## SrCeI<sub>4</sub> (110) [No. 15], top layer SrI, then I
DFT (r2SCAN) results
surface energy γ: 0.20 J/m²

## bixbyite In2O3 [Ia-3], Hf on In's site next to a vacancy of In
hybrid DFT (HSE06) results
remark: Hf_In–v_In(+2) can rearrange into a lower defect; the host may rearrange around Hf_In–v_In(+2); shallow levels aren't counted
highest stable charge state: 2 e

## B<sub>4</sub>C (001) [No. 8], top layer 2 B, then 2 B, 2 B and B, from the bulk band edges
hybrid DFT (HSE06) results
CBM depth below vacuum: 2.80 eV

## BaSn<sub>2</sub>S<sub>5</sub> (001) [No. 56], top layer Ba, then 3 S, from the bulk band edges
hybrid DFT (HSE06) results
VBM depth below vacuum: 5.87 eV

## half-Heusler ScNiSb (110), top layer ScNiSb, then ScNiSb
DFT (r2SCAN) results
surface energy γ: 1.51 J/m²

## AgCd<sub>2</sub>InS<sub>4</sub> (110) [No. 121], top layer AgInS<sub>2</sub>, then Cd<sub>2</sub>S<sub>2</sub>, from the bulk band edges
hybrid DFT (HSE06) results
VBM depth below vacuum: 6.41 eV

## BaLa2S4 [Pnma], (001) surface, ending in S over S and Ba
r2SCAN+rVV10 results
surface energy γ: 0.66 J/m²

## EuAuSb (10-10) [No. 194], top layer Au (out of AuSb), then Sb (out of AuSb) and 2 Eu
r2SCAN+rVV10 results
work function: 3.87 eV

## Ge<sub>2</sub>As<sub>2</sub>Te<sub>5</sub> [No. 164]
r2SCAN+rVV10 results
calculated smallest valence-to-conduction band separation at the same k-point: 0.39 eV
calculated band gap including spin-orbit coupling: 0.16 eV

## Nb<sub>6</sub>MoMn (001) [No. 139], top layer 2 Nb, then 2 Nb and MoMn
DFT (r2SCAN) results
work function: 3.72 eV

## Cu2SiS3 [Cmc21], S vacancy, site 8b at 0.16 0.18 0.38
DD-RSH-CAM results
remark: further charges may be stable
zero-phonon transition energy for hole capture by the q = -1 defect: 2.23 eV
reorganization energy for hole capture by the q = -1 defect: 0.67 eV
mean phonon energy ħω for hole capture at q = -1: 28 meV
classical activation barrier to radiationless hole capture at a centre of charge -1: 0.90 eV
luminescence peak if a centre of charge -1 captures a hole radiatively: 1.56 eV
photoluminescence linewidth at 300 K for recombination of a valence-band hole with the defect in charge state -1: 0.46 eV

## Mn<sub>0.25</sub>Mg<sub>0.75</sub>Se [No. 186], statistically disordered mixed crystal
r2SCAN+rVV10 results
atomic volume: 25.8 Å³/atom